Crystal & Symmetry & Case & Functional & Remark & Result & lab value \\
\hline
tantalum molybdenum boride TaMo2B2 & P4/mbm & +0.8% biaxial strain parallel to (001) & HISS & - & mean atomic volume 11.7 Å³/atom & - \\
TiMo3S6Te2 & P3m1 & -1.6% biaxial strain parallel to (0001) & rev-vdW-DF2 & - & mean atomic volume 19.2 Å³/atom & - \\
iron indium nitride Fe6In2N & Fm-3m & - & DFT-HSE06 & doubtful: it includes the strain energy of another functional's geometry & enthalpy of formation 0.25 eV/atom & - \\
β-Ga2O3 & C2/m & - & HSE06@PBE & - & calculated energy band gap 4.01 eV & band gap = 4.98 eV \\
Ti3HfCN3 & P4/mmm & +3% strain applied along the [110] axis & DFT-r2SCAN & - & density of states N(E) averaged over approximately E_F ± 0.2 eV 0.388 states/eV per atom; E(ε) − E(0) 13.14 meV atom⁻¹; σ (uniaxial, tension positive) 13.21 GPa & - \\
cadmium lanthanum manganese oxide CdLa2MnO6 & R-3 & - & vdW-DF-cx & - & calculated energy band gap 1.82 eV & - \\
intermetallic Zr2AgNi3In2 & P-4m2 & +1.5% strain applied along the [001] axis & DFT-HSE06 & - & density of states N(E) averaged over approximately E_F ± 0.2 eV 0.467 states/eV per atom; E(ε) − E(0) 0.922 meV atom⁻¹; σ (uniaxial, tension positive) 1.148 GPa & - \\
K4AuCuAsP & Cm & at 3 GPa & HSE12 & - & calculated energy band gap 1.95 eV & - \\